Compound & Symmetry & Case & Theory & Remark & Result \\
\hline
tetragonal Al2SiS & I-42d & - & MS2 & - & hole conductivity effective mass (directional harmonic mean) 0.651 mₑ \\
rhombohedral Fr3Ag3Sb2 & R-3m & - & DFT (PBEsol) & - & hole conductivity effective mass (directional harmonic mean) 0.617 mₑ; Hill shear modulus 6.32 GPa; aggregate Young's modulus Y (VRH) 16.97 GPa; elastic stiffness coefficient c11 27.09 GPa; elastic stiffness coefficient c12 11.57 GPa; elastic stiffness coefficient c13 12.77 GPa \\
triclinic ZnAs2F12 & P-1 & free-standing 2D crystal, 2 layers & r2SCAN+D3(BJ) & doubtful & hole conductivity effective mass (directional harmonic mean) 6.468 mₑ \\
BiNbO4 & Cmc21 & - & HLE17 & - & hole conductivity effective mass (directional harmonic mean) 1.700 mₑ \\
hexagonal LiTaO2 & P6_3/mmc & - & DFT-LDA & - & hole conductivity effective mass (directional harmonic mean) 0.650 mₑ \\
Mg2Ga2S2Se3 & P-3m1 & sheet, 1 layer & rVV10 & - & hole conductivity effective mass (directional harmonic mean) 0.353 mₑ \\
SrCO3 & Ama2 & - & r2SCAN+D4 & doubtful & hole conductivity effective mass (directional harmonic mean) 3.896 mₑ \\
orthorhombic SrCaHgP2 & Cmc2_1 & - & vdW-DF-C09 & - & hole conductivity effective mass (directional harmonic mean) 0.211 mₑ \\
CsRbMgFeH6 & P3m1 & - & DFT (PBEsol) & doubtful & hole conductivity effective mass (directional harmonic mean) 8.403 mₑ \\
triclinic ScSeS & P-1 & - & DFT-LDA & - & hole conductivity effective mass (directional harmonic mean) 0.357 mₑ \\
triclinic W2OsTe4 & P-1 & - & PBEsol+U & - & hole conductivity effective mass (directional harmonic mean) 0.564 mₑ \\
orthorhombic CsHg2TlSe4 & I222 & - & mTASK & - & hole conductivity effective mass (directional harmonic mean) 1.487 mₑ; 50th-percentile optical transition energy 5.405 eV \\
tetragonal K2CdSnS4 & I-42m & - & optB88-vdW & - & hole conductivity effective mass (directional harmonic mean) 1.169 mₑ \\
tetragonal Zn4SiGeO8 & I-4 & - & DFT (PBEsol) & - & hole conductivity effective mass (directional harmonic mean) 2.838 mₑ; 50th-percentile optical transition energy 9.666 eV; energy relative to the composition-weighted average of Zn2SiO4 and Zn2GeO4 in their I-42d forms 3.347 meV/atom \\
monoclinic YGaSc4Al4N10 & C2 & - & DFT (PBEsol) & - & hole conductivity effective mass (directional harmonic mean) 0.488 mₑ; energy relative to the composition-weighted average of YSc2Al2N5 and GaSc2Al2N5 in their C2/m forms -1.781 meV/atom \\
GeSiO4 & Pc & - & DFT (PBEsol) & doubtful & hole conductivity effective mass (directional harmonic mean) 3.748 mₑ \\